Simulation summary

Q: What does r2SCAN+rVV10 give for a surface Mo atom (bonded to 10 Mo, and to C and Zn of the adsorbate; 0.2 Å above the adsorbate-free surface's top heavy atom) beside intact adsorbed ZnEt2 on clean Mo(110) surface (coverage 0.89 per nm²) (remark: at best metastable, as a reacted form is lower)?
A: The minimum Mo–Mo bond length is 2.73 Å, the Mo-Mo bond length (max) is 3.22 Å, the interatomic distance of the Mo-C bond (substrate to adsorbate) is 2.37 Å and the interatomic distance of the Mo-Zn bond (substrate to adsorbate) is 2.58 Å.

Q: What does DFT (r2SCAN) give for a Zn atom (bonded to 4 O; 3.12 Å from the defect) at an O vacancy (charge 0; the missing O was bonded to 2 In and 1 Zn; nearest metals Zn at 1.7 Å, In at 1.8 Å, In at 2.2 Å, Zn at 2.7 Å and Zn at 3.1 Å) in amorphous InGaZnO4 (remark: not checked against measurements; a learned potential made the glass; with the core hole its sign may differ)?
A: The Zn 1s binding energy shift without final-state effects, relative to the Zn average in the defect-free film is -0.28 eV and the ΔEB(Zn 1s, initial state) with respect to the same site in the defect-free cell is 0.07 eV.

Q: What does r2SCAN+rVV10 give for tetragonal (P42/nmc) Hf0.5Zr0.5O2 with Gd on 6.25% of the cation sites and compensating vacancies on 1.56% of the O sites (clamped to the polar phase's (001) plane at -3% biaxial strain, in its own lowest orientation, one quasi-random Hf15Zr15Gd2O63 cell)?
A: The density ρ is 8.500 g cm⁻³ and the effective phonon frequency of the polar modes is 220 1/cm.

Q: What does CCSD(T)//ωB97X-D3(BJ) give for O atom elimination from NbO2Br upon gas-phase electron capture to leave the NbOBr⁻ anion (remark: not checked against measurements; some of this molecule's thresholds have a large triples correction)?
A: The thermodynamic threshold (T = 0 K) is 5.09 eV.

Q: What does r2SCAN+rVV10//rev-vdW-DF2 give for the dissociation step *Al(CH2CHCH2)Cl → *AlCl + *CH2CHCH2 on the (110) facet of CoAl terminated by both Al and Co (remark: this method puts whole depositions too far uphill; the slab's lower magnetic state isn't used)?
A: The surface reaction energy ΔE, each adsorbate in its own cell is -0.21 eV.

Task: estimate the HSE06-D3(BJ)//r2SCAN+rVV10 result for the reaction La* + F* + H2(g) → LaH* + HF(g) at a top La atom (originally bonded to 9 F) on LaF3 (0001) (1.33 nm² cell) (remark: not checked against measurements).
Answer: ΔE of ligand uptake 2.00 eV

Q: What does PBE0-D3(BJ)/SMD//B3LYP-D4 with no outer waters give for the aqueous conversion of [Ru(C3H3O4)(H2O)4]²⁺ (octahedral, doublet, ligand bound by 2 carboxyl O, protonated at carboxyl O) to [Ru(C3H3O4)(H2O)5]²⁺ (octahedral, doublet, ligand bound by 1 carboxyl O, protonated at carboxyl O) (balanced by liquid water; ligand, in any protonation state: malonate) (remark: not checked against measurements)?
A: The ΔG⦵ at 25 °C is 1.4 kJ mol⁻¹.

Task: estimate the r2SCAN+rVV10 result for polar orthorhombic (Pca21) HfO2 ((101) film at -2% biaxial strain, uniform polarization reversal with oxygen crossing the cation planes, through Pbcm).
Answer: cell volume per cation at the saddle point 31.79 Å³ and computed energy gap (at the transition state) 4.98 eV

Q: What does rev-vdW-DF2 give for SiCH2CHCH2 adsorbed on Co/Si-terminated CoSi(100)?
A: The nearest surface Co distance from adsorbate C is 2.07 Å, the nearest surface Co distance from adsorbate Si is 2.30 Å, the shortest bond from adsorbate Si to surface Si is 2.49 Å, the longest C-H bond length in the adsorbate is 1.10 Å, the longest intra-adsorbate C-C bond length is 1.50 Å and the C–Si bond length in the adsorbate is 1.95 Å.

Q: What does HSE06-D3(BJ)//r2SCAN+rVV10 give for GaCl3 adsorbed on OH-terminated amorphous SiO2 (4.1 OH nm⁻²) (1.45 nm² cell) (remark: not checked against measurements; one patch of a glass that a learned potential made; the slab has a lower form)?
A: The molecular adsorption energy (negative if bound) is -1.35 eV.

Task: estimate the DFT (r2SCAN) result for H in an interstitial site at the commensurate RuAl(110)/TaN(0001) interface, TaN in the WC-type structure with Ta termination (one solute atom per 1.51 nm², matched at 6:10 surface cells, rotated by 24.7°, TaN strained by 1.6% and -0.5%) (remark: not checked against measurements; an idealized interface, with no sites tried inside the TaN; its electronic state is unsure; the host has moments that may be an artifact; the conductor would break within itself first).
Answer: fracture-surface segregation energy of an interstitial solute relative to bulk RuAl, solute on the RuAl side (negative if bound) -1.12 eV

Q: What does PBE0-D3(BJ)/SMD//B3LYP-D4 give for the aqueous cleavage of the Si-O bond of SiF3-OSi(OH)3 (a cluster model of SiO2) by water (helped by NH4⁺) (3 further explicit waters, etchant at 1 mol/L, associative path) (remark: this method missed its lab check)?
A: The complexation free energy at 25 °C (reactant complex minus separated reactants) is 17.2 kJ mol⁻¹, the ΔG‡(TS1) vs. separated reactants (Si–O formation, 25 °C) is 26.5 kJ mol⁻¹, the ΔG(INT1, adduct) at 25 °C relative to separated reactants is 14.5 kJ mol⁻¹, the Gibbs energy ΔG of transition state 2 (transfer of hydrogen) relative to the infinitely separated reactants at 25 °C is 17.9 kJ mol⁻¹, the G(INT2, adduct) − G(separated reactants) at 25 °C is 8.5 kJ mol⁻¹ and the free energy of the third activated complex (H transfer) relative to the sum of the individual reactant free energies at 25 °C is 30.3 kJ mol⁻¹.